## ligand exchange [Sn(H2O)5]²⁺ + C2O4²⁻ ⇄ [Sn(C2O4)(H2O)2]⁰ + 3 H2O in aqueous medium, ligand, in any protonation state: oxalate
ωB97M-V/SMD//B3LYP-D4 with 12 explicit outer waters results
remark: this method missed its lab check; the method's mean absolute error on like measurements is 1.8 log units
log stability constant (log₁₀ K) at 25 °C: 6.2
standard Gibbs free energy of reaction at 25 °C: -35.5 kJ mol⁻¹

## reaction of [Ru(H2O)6]³⁺ with NCS⁻ in water to give [Ru(NCS)(H2O)5]²⁺ and H2O, ligand, in any protonation state: thiocyanate
ωB97M-V/C-PCM//B3LYP-D4 with no outer waters results
remark: the same calculation in ωB97M-V/SMD missed its lab check
log stability constant (log₁₀ K) at 25 °C: 17.5

## binding equilibrium C6H6NO6³⁻ + [Ni(H2O)6]²⁺ ⇄ [Ni(C6H6NO6)(H2O)2]⁻ + 4 H2O (aqueous), ligand, in any protonation state: nitrilotriacetate
ωB97M-V/SMD//B3LYP-D4 with 12 explicit outer waters results
remark: this method missed its lab check; the method's mean absolute error on like measurements is 1.8 log units
log stability constant (log₁₀ K) at 25 °C: 19.9
standard Gibbs free energy of reaction at 25 °C: -113.6 kJ mol⁻¹

## reaction [Ni(H2O)6]²⁺ + HS⁻ ⇌ [Ni(HS)(H2O)5]⁺ + H2O in aqueous solution, ligand, in any protonation state: sulfide
ωB97M-V/C-PCM//B3LYP-D4 with no outer waters results
remark: the same calculation in ωB97M-V/SMD missed its lab check
log stability constant (log₁₀ K) at 25 °C: 10.6

## complexation reaction [Cu(H2O)4]⁺ + C3H5NO2S²⁻ → [Cu(C3H5NO2S)(H2O)]⁻ + 3 H2O in water, ligand, in any protonation state: L-cysteinate
PBE0-D3(BJ)/SMD//B3LYP-D4 with 12 explicit outer waters results
remark: the same calculation in ωB97M-V/SMD missed its lab check; the method's mean absolute error on like measurements is 2.2 log units
log stability constant (log₁₀ K) at 25 °C: 13.9

## substitution of NH3 for H2O in aqueous [Fe(NH3)2(H2O)4]²⁺ to form [Fe(NH3)3(H2O)3]²⁺
ωB97M-V/SMD//B3LYP-D4 with 12 explicit outer waters results
remark: this method missed its lab check; the method's mean absolute error on like measurements is 1.8 log units
log stability constant (log₁₀ K) at 25 °C: 3.3
standard Gibbs free energy of reaction at 25 °C: -18.8 kJ mol⁻¹

## aqueous ligand exchange [Co(H2O)6]³⁺ + C2H6O7P2²⁻ → [Co(C2H6O7P2)(H2O)4]⁺ + 2 H2O, ligand, in any protonation state: 1-hydroxyethane-1,1-diphosphonate
LC-ωPBE-D3(BJ)/SMD//B3LYP-D4 with no outer waters results
remark: the same calculation in ωB97M-V/SMD missed its lab check; the method's mean absolute error on like measurements is 8.8 log units
log stability constant (log₁₀ K) at 25 °C: 28.5

## reaction [Ga(HO2)(H2O)5]²⁺ + HO2⁻ ⇌ [Ga(HO2)2(H2O)4]⁺ + H2O in aqueous solution, ligand, in any protonation state: peroxide
ωB97M-V/C-PCM//B3LYP-D4 with no outer waters results
remark: the same calculation in ωB97M-V/SMD missed its lab check
log stability constant (log₁₀ K) at 25 °C: 26.5

## the aqueous equilibrium [Au(H2O)2]⁺ + C5H7O2⁻ ⇌ [Au(C5H7O2)(H2O)] + H2O, ligand, in any protonation state: acetylacetonate
r2SCAN-D4/SMD//B3LYP-D4 with no outer waters results
remark: the same calculation in ωB97M-V/SMD missed its lab check; the method's mean absolute error on like measurements is 8.8 log units
log stability constant (log₁₀ K) at 25 °C: 20.0

## displacement of 2 H2O from [Co(H2O)6]²⁺(aq) by C2H7NO(aq) to form [Co(C2H7NO)(H2O)4]²⁺(aq), ligand, in any protonation state: ethanolamine
ωB97M-V/SMD//B3LYP-D4 with 12 explicit outer waters results
remark: this method missed its lab check; the method's mean absolute error on like measurements is 1.8 log units
log stability constant (log₁₀ K) at 25 °C: 4.5
standard Gibbs free energy of reaction at 25 °C: -25.5 kJ mol⁻¹

## aqueous complexation reaction [Ga(H2O)6]³⁺ + C6H5O3⁻ = [Ga(C6H5O3)(H2O)4]²⁺ + 2 H2O, ligand, in any protonation state: maltolate
r2SCAN-D4/SMD//B3LYP-D4 with 12 explicit outer waters results
remark: the same calculation in ωB97M-V/SMD missed its lab check; the method's mean absolute error on like measurements is 1.9 log units
log stability constant (log₁₀ K) at 25 °C: 13.7

## displacement of H2O from [NiCl3(H2O)3]⁻ by Cl⁻ to form [NiCl4(H2O)2]²⁻ in water
ωB97M-V/SMD//B3LYP-D4 with 12 explicit outer waters results
remark: this method missed its lab check; the method's mean absolute error on like measurements is 1.8 log units; a species may have a lower form
log stability constant (log₁₀ K) at 25 °C: -2.3
standard Gibbs free energy of reaction at 25 °C: 13.3 kJ mol⁻¹

## ligand exchange in water (C2H7NO + [In(H2O)6]³⁺ ⇌ [In(C2H7NO)(H2O)4]³⁺ + 2 H2O), ligand, in any protonation state: ethanolamine
PBE0-D3(BJ)/SMD//B3LYP-D4 with no outer waters results
remark: the same calculation in ωB97M-V/SMD missed its lab check; the method's mean absolute error on like measurements is 8.8 log units
log stability constant (log₁₀ K) at 25 °C: 9.5

## displacement of 3 H2O from [Cd(H2O)7]²⁺(aq) by C2H8N2(aq) to form [Cd(C2H8N2)(H2O)4]²⁺(aq), ligand, in any protonation state: ethylenediamine
ωB97M-V/SMD//B3LYP-D4 with no outer waters results
remark: this method missed its lab check; the method's mean absolute error on like measurements is 8.1 log units
log stability constant (log₁₀ K) at 25 °C: 11.8
standard Gibbs free energy of reaction at 25 °C: -67.6 kJ mol⁻¹

## conversion of aqueous [Pb(H2O)6]²⁺ to [Pb(CH2N5)(H2O)4]⁺ with uptake of one CH2N5⁻ and loss of 2 H2O, ligand, in any protonation state: 5-aminotetrazolate
PBE0-D3(BJ)/SMD//B3LYP-D4 with no outer waters results
remark: the same calculation in ωB97M-V/SMD missed its lab check; the method's mean absolute error on like measurements is 8.8 log units
log stability constant (log₁₀ K) at 25 °C: 7.1

## substitution of C2H3N3 for H2O in aqueous [Pd(H2O)4]²⁺ to form [Pd(C2H3N3)(H2O)3]²⁺, ligand, in any protonation state: 1,2,4-triazole
PBE0-D3(BJ)/SMD//B3LYP-D4 with no outer waters results
remark: the same calculation in ωB97M-V/SMD missed its lab check; the method's mean absolute error on like measurements is 8.8 log units
log stability constant (log₁₀ K) at 25 °C: 11.3